DFT-r2SCAN predicts that orthorhombic CaO6Ta2 has a shear modulus μ of 85 GPa and a Young's modulus of 213 GPa.
DFT-PBEsol gives C15 Al2Y a shear modulus μ of 65 GPa and a Young's modulus of 155 GPa.
DFT-r2SCAN gives YPd4AgHg in Cmmm a shear modulus μ of 40 GPa and a Young's modulus of 109 GPa.
DFT-r2SCAN gives monoclinic SbSc6Se3 in P21/m a shear modulus μ of 34 GPa and a Young's modulus of 87 GPa.